DFT results

ZrTa2Tc2Ru (space group Cmmm) | DFT (r2SCAN) | phonon-limited resistivity at 300 K along the best direction in r2SCAN 4.70 μΩ cm | ratio of the highest to the lowest resistivity by direction in r2SCAN 1.51 | phonon-limited resistivity at 77 K by Ziman's formula in r2SCAN 0.67 μΩ cm | rise of the phonon-limited resistivity with temperature at 300 K in r2SCAN 0.375 % per K | Drude lifetime of the electrons at 300 K in r2SCAN 35.9 fs | plasma energy in r2SCAN 5.04 eV
NbTc2Sb (space group Fm-3m) | DFT (r2SCAN) | phonon-limited resistivity at 300 K along the best direction in r2SCAN 29.05 μΩ cm | ratio of the highest to the lowest resistivity by direction in r2SCAN 1 | phonon-limited resistivity at 77 K by Ziman's formula in r2SCAN 3.91 μΩ cm | rise of the phonon-limited resistivity with temperature at 300 K in r2SCAN 0.37 % per K | Drude lifetime of the electrons at 300 K in r2SCAN 29.8 fs | plasma energy in r2SCAN 2.38 eV
LaCu2Al2 (space group I4/mmm) | DFT (r2SCAN) | phonon-limited resistivity at 300 K along the best direction in r2SCAN 16.45 μΩ cm | ratio of the highest to the lowest resistivity by direction in r2SCAN 1.85 | phonon-limited resistivity at 77 K by Ziman's formula in r2SCAN 3.24 μΩ cm | rise of the phonon-limited resistivity with temperature at 300 K in r2SCAN 0.362 % per K | Drude lifetime of the electrons at 300 K in r2SCAN 9.2 fs | plasma energy in r2SCAN 5.24 eV
alpha-LaC2 | DFT (r2SCAN) | phonon-limited resistivity at 300 K along the best direction in r2SCAN 11.63 μΩ cm | ratio of the highest to the lowest resistivity by direction in r2SCAN 1.74 | phonon-limited resistivity at 77 K by Ziman's formula in r2SCAN 2.25 μΩ cm | rise of the phonon-limited resistivity with temperature at 300 K in r2SCAN 0.391 % per K | Drude lifetime of the electrons at 300 K in r2SCAN 9.2 fs | plasma energy in r2SCAN 5.73 eV
CsIr2In9 (space group P6/mmm) | DFT (r2SCAN) | phonon-limited resistivity at 300 K along the best direction in r2SCAN 12.55 μΩ cm | ratio of the highest to the lowest resistivity by direction in r2SCAN 3.82 | phonon-limited resistivity at 77 K by Ziman's formula in r2SCAN 5.20 μΩ cm | rise of the phonon-limited resistivity with temperature at 300 K in r2SCAN 0.344 % per K | Drude lifetime of the electrons at 300 K in r2SCAN 21.6 fs | plasma energy in r2SCAN 3.03 eV
ThPo (space group Pm-3m) | DFT (r2SCAN) | phonon-limited resistivity at 300 K along the best direction in r2SCAN 9.97 μΩ cm | ratio of the highest to the lowest resistivity by direction in r2SCAN 1 | phonon-limited resistivity at 77 K by Ziman's formula in r2SCAN 2.09 μΩ cm | rise of the phonon-limited resistivity with temperature at 300 K in r2SCAN 0.34 % per K | Drude lifetime of the electrons at 300 K 29.9 fs | plasma energy in r2SCAN 4.06 eV
SrAg5 (space group P6/mmm) | DFT (r2SCAN) | phonon-limited resistivity at 300 K along the best direction in r2SCAN 4.85 μΩ cm
Cu3Au-type HfPt3 | DFT (r2SCAN) | phonon-limited resistivity at 300 K along the best direction in r2SCAN 7.06 μΩ cm | ratio of the highest to the lowest resistivity by direction in r2SCAN 1 | phonon-limited resistivity at 77 K by Ziman's formula in r2SCAN 1.37 μΩ cm | rise of the phonon-limited resistivity with temperature at 300 K in r2SCAN 0.35 % per K | Drude lifetime of the electrons at 300 K 129.2 fs | plasma energy in r2SCAN 2.32 eV
LiNi2Sn2 (space group P-6m2) | DFT (r2SCAN) | phonon-limited resistivity at 300 K along the best direction in r2SCAN 7.36 μΩ cm | ratio of the highest to the lowest resistivity by direction in r2SCAN 2.7 | phonon-limited resistivity at 77 K by Ziman's formula in r2SCAN 1.69 μΩ cm | rise of the phonon-limited resistivity with temperature at 300 K in r2SCAN 0.357 % per K | Drude lifetime of the electrons at 300 K in r2SCAN 15.0 fs | plasma energy in r2SCAN 5.91 eV
CaTh3As4 (space group Pm-3m) | DFT (r2SCAN) | phonon-limited resistivity at 300 K along the best direction in r2SCAN 19.40 μΩ cm | ratio of the highest to the lowest resistivity by direction in r2SCAN 1 | phonon-limited resistivity at 77 K by Ziman's formula in r2SCAN 3.44 μΩ cm | rise of the phonon-limited resistivity with temperature at 300 K in r2SCAN 0.35 % per K | Drude lifetime of the electrons at 300 K 15.9 fs | plasma energy in r2SCAN 3.98 eV
MgRh2Al (space group Fm-3m) | DFT (r2SCAN) | phonon-limited resistivity at 300 K along the best direction in r2SCAN 2.83 μΩ cm | ratio of the highest to the lowest resistivity by direction in r2SCAN 1 | phonon-limited resistivity at 77 K by Ziman's formula 0.36 μΩ cm | rise of the phonon-limited resistivity with temperature at 300 K in r2SCAN 0.38 % per K | Drude lifetime of the electrons at 300 K in r2SCAN 43.9 fs | plasma energy in r2SCAN 6.28 eV
Ca2NiRhH6 (space group Fm-3m) | DFT (r2SCAN) | phonon-limited resistivity at 300 K along the best direction in r2SCAN 3.18 μΩ cm | ratio of the highest to the lowest resistivity by direction in r2SCAN 1 | phonon-limited resistivity at 77 K by Ziman's formula in r2SCAN 0.23 μΩ cm | rise of the phonon-limited resistivity with temperature at 300 K 0.716 % per K | Drude lifetime of the electrons at 300 K in r2SCAN 58.2 fs | plasma energy in r2SCAN 5.14 eV
ScMgCd2 (space group Fm-3m) | DFT (r2SCAN) | phonon-limited resistivity at 300 K along the best direction in r2SCAN 9.96 μΩ cm | ratio of the highest to the lowest resistivity by direction in r2SCAN 1 | phonon-limited resistivity at 77 K by Ziman's formula in r2SCAN 1.80 μΩ cm | rise of the phonon-limited resistivity with temperature at 300 K in r2SCAN 0.355 % per K | Drude lifetime of the electrons at 300 K 17.9 fs | plasma energy in r2SCAN 5.24 eV
CoNiSi4 (space group P4/mmm) | DFT (r2SCAN) | phonon-limited resistivity at 300 K along the best direction in r2SCAN 6.10 μΩ cm | ratio of the highest to the lowest resistivity by direction in r2SCAN 1.14 | phonon-limited resistivity at 77 K by Ziman's formula in r2SCAN 0.50 μΩ cm | rise of the phonon-limited resistivity with temperature at 300 K 0.43 % per K | Drude lifetime of the electrons at 300 K in r2SCAN 22.5 fs | plasma energy in r2SCAN 5.84 eV
Pd3Cu2Zn (space group P-3m1) | DFT (r2SCAN) | phonon-limited resistivity at 300 K along the best direction in r2SCAN 2.68 μΩ cm | ratio of the highest to the lowest resistivity by direction in r2SCAN 1.08 | phonon-limited resistivity at 77 K by Ziman's formula in r2SCAN 0.48 μΩ cm | rise of the phonon-limited resistivity with temperature at 300 K in r2SCAN 0.357 % per K | Drude lifetime of the electrons at 300 K in r2SCAN 57.1 fs | plasma energy in r2SCAN 5.51 eV
L21 Au2HfIn | DFT (r2SCAN) | phonon-limited resistivity at 300 K along the best direction in r2SCAN 19.20 μΩ cm | ratio of the highest to the lowest resistivity by direction in r2SCAN 1 | phonon-limited resistivity at 77 K by Ziman's formula in r2SCAN 4.42 μΩ cm | rise of the phonon-limited resistivity with temperature at 300 K in r2SCAN 0.34 % per K | Drude lifetime of the electrons at 300 K in r2SCAN 7.8 fs | plasma energy in r2SCAN 5.73 eV
LiLu2Al (space group Fm-3m) | DFT (r2SCAN) | phonon-limited resistivity at 300 K along the best direction in r2SCAN 39.03 μΩ cm | ratio of the highest to the lowest resistivity by direction in r2SCAN 1 | phonon-limited resistivity at 77 K by Ziman's formula 6.27 μΩ cm | rise of the phonon-limited resistivity with temperature at 300 K in r2SCAN 0.37 % per K | Drude lifetime of the electrons at 300 K in r2SCAN 22.8 fs | plasma energy in r2SCAN 2.34 eV
Sc2RhIr (space group P4/mmm) | DFT (r2SCAN) | phonon-limited resistivity at 300 K along the best direction in r2SCAN 4.39 μΩ cm | ratio of the highest to the lowest resistivity by direction in r2SCAN 1.33 | phonon-limited resistivity at 77 K by Ziman's formula in r2SCAN 0.77 μΩ cm | rise of the phonon-limited resistivity with temperature at 300 K in r2SCAN 0.37 % per K | Drude lifetime of the electrons at 300 K in r2SCAN 75.8 fs | plasma energy in r2SCAN 3.51 eV
Ra2IrH4 (space group I4/mmm) | DFT (r2SCAN) | phonon-limited resistivity at 300 K along the best direction in r2SCAN 11.65 μΩ cm | ratio of the highest to the lowest resistivity by direction in r2SCAN 7.17 | phonon-limited resistivity at 77 K by Ziman's formula in r2SCAN 3.27 μΩ cm | rise of the phonon-limited resistivity with temperature at 300 K in r2SCAN 0.383 % per K | Drude lifetime of the electrons at 300 K in r2SCAN 30.0 fs | plasma energy in r2SCAN 3.16 eV
La3P2I (space group P-3m1) | DFT (r2SCAN) | phonon-limited resistivity at 300 K along the best direction in r2SCAN 32.16 μΩ cm | ratio of the highest to the lowest resistivity by direction in r2SCAN 8.83 | phonon-limited resistivity at 77 K by Ziman's formula in r2SCAN 8.16 μΩ cm | rise of the phonon-limited resistivity with temperature at 300 K in r2SCAN 0.36 % per K | Drude lifetime of the electrons at 300 K in r2SCAN 14.7 fs | plasma energy in r2SCAN 2.70 eV
HfTaRe2 (space group Fm-3m) | DFT (r2SCAN) | phonon-limited resistivity at 300 K along the best direction in r2SCAN 5.86 μΩ cm | ratio of the highest to the lowest resistivity by direction in r2SCAN 1 | phonon-limited resistivity at 77 K by Ziman's formula in r2SCAN 0.87 μΩ cm | rise of the phonon-limited resistivity with temperature at 300 K in r2SCAN 0.362 % per K | Drude lifetime of the electrons at 300 K in r2SCAN 18.4 fs | plasma energy in r2SCAN 6.74 eV
NbZn2Ga (space group P4/mmm) | DFT (r2SCAN) | phonon-limited resistivity at 300 K along the best direction in r2SCAN 6.88 μΩ cm | ratio of the highest to the lowest resistivity by direction in r2SCAN 1.1 | phonon-limited resistivity at 77 K by Ziman's formula 0.88 μΩ cm | rise of the phonon-limited resistivity with temperature at 300 K in r2SCAN 0.37 % per K | Drude lifetime of the electrons at 300 K in r2SCAN 27.5 fs | plasma energy in r2SCAN 5.01 eV
ordered YIn0.5Al0.5 (space group Fm-3m) | DFT (r2SCAN) | phonon-limited resistivity at 300 K along the best direction in r2SCAN 27.02 μΩ cm | ratio of the highest to the lowest resistivity by direction in r2SCAN 1 | phonon-limited resistivity at 77 K by Ziman's formula in r2SCAN 5.30 μΩ cm | rise of the phonon-limited resistivity with temperature at 300 K in r2SCAN 0.35 % per K | Drude lifetime of the electrons at 300 K in r2SCAN 12.9 fs | plasma energy in r2SCAN 3.75 eV
NiCuBe3Zn (space group R3m) | DFT (r2SCAN) | phonon-limited resistivity at 300 K along the best direction in r2SCAN 10.68 μΩ cm | ratio of the highest to the lowest resistivity by direction in r2SCAN 1.19 | phonon-limited resistivity at 77 K by Ziman's formula in r2SCAN 1.08 μΩ cm | rise of the phonon-limited resistivity with temperature at 300 K 0.43 % per K | Drude lifetime of the electrons at 300 K in r2SCAN 13.6 fs | plasma energy in r2SCAN 5.64 eV